the gas-phase dissociation MoOCl(NEtMe) → MoOCl + NEtMe was studied in r2SCAN-D4//ωB97X-D3(BJ) (remark: not checked against measurements; a ground state's spin is unsure), where its dissociation energy at 0 K equals 3.28 eV.

Within B2GP-PLYP-D3(BJ)//ωB97X-D3(BJ), the gas-phase dissociation AlMe(OtBu) → AlMe + OtBu (remark: not checked against measurements) is found to have a dissociation energy at 0 K of 3.54 eV.

the gas-phase bond fission of TaOI yielding TaI + O was studied in PBE0-D3(BJ)//ωB97X-D3(BJ) (remark: not checked against measurements; a ground state's spin is unsure), where its dissociation energy at 0 K equals 8.12 eV.

the gas-phase bond fission of TaOCl2 yielding TaCl2 + O was studied in ωB97M-V//ωB97X-D3(BJ) (remark: not checked against measurements; a ground state's spin is unsure), where its dissociation energy at 0 K equals 8.04 eV.

Within B2GP-PLYP-D3(BJ)//ωB97X-D3(BJ), the gas-phase bond fission of SnF3(OH) yielding SnF2(OH) + F (remark: not checked against measurements) is found to have a dissociation energy at 0 K of 4.58 eV.

the unimolecular gas-phase decomposition of AlF(OH) to AlF + OH was studied in ωB97M-V//ωB97X-D3(BJ) (remark: not checked against measurements), where its dissociation energy at 0 K equals 3.08 eV.

Within B2GP-PLYP-D3(BJ)//ωB97X-D3(BJ), the gas-phase dissociation GeCl3(NEt2) → GeCl2(NEt2) + Cl (remark: not checked against measurements) is found to have a dissociation energy at 0 K of 3.74 eV.

Within B2GP-PLYP-D3(BJ)//ωB97X-D3(BJ), the gas-phase bond fission of SbCl2Br yielding SbClBr + Cl (remark: not checked against measurements) is found to have a dissociation energy at 0 K of 3.28 eV.

Within r2SCAN-D4//ωB97X-D3(BJ), the gas-phase dissociation GaMe(iBu) → Ga(iBu) + CH3 (remark: not checked against measurements) is found to have a dissociation energy at 0 K of 1.51 eV.

the unimolecular gas-phase decomposition of GeH3(OH) to GeH3 + OH was studied in B2GP-PLYP-D3(BJ)//ωB97X-D3(BJ) (remark: not checked against measurements), where its dissociation energy at 0 K equals 4.24 eV.

the gas-phase dissociation Al(iPr) → Al + iPr was studied in B2GP-PLYP-D3(BJ)//ωB97X-D3(BJ) (remark: not checked against measurements), where its dissociation energy at 0 K equals 2.52 eV.

the gas-phase bond fission of TaOI2 yielding TaOI + I was studied in CCSD(T)//ωB97X-D3(BJ) (remark: not checked against measurements; includes a large, rough spin-orbit shift; a ground state's spin is unsure), where its dissociation energy at 0 K equals 3.79 eV.

Within CCSD(T)//ωB97X-D3(BJ), the gas-phase dissociation InH3(NHMe2) → InH2(NHMe2) + H (remark: not checked against measurements) is found to have a dissociation energy at 0 K of 3.19 eV.

the gas-phase bond fission of WCl2Br2 yielding WClBr2 + Cl was studied in PBE0-D3(BJ)//ωB97X-D3(BJ) (remark: not checked against measurements), where its dissociation energy at 0 K equals 3.89 eV.

Within r2SCAN-D4//ωB97X-D3(BJ), the gas-phase bond fission of MoSCl4 yielding MoCl4 + S (remark: not checked against measurements) is found to have a dissociation energy at 0 K of 3.08 eV.

Within B2GP-PLYP-D3(BJ)//ωB97X-D3(BJ), the gas-phase dissociation Ta(NEt)Br3 → Ta(NEt)Br2 + Br (remark: not checked against measurements) is found to have a dissociation energy at 0 K of 4.41 eV.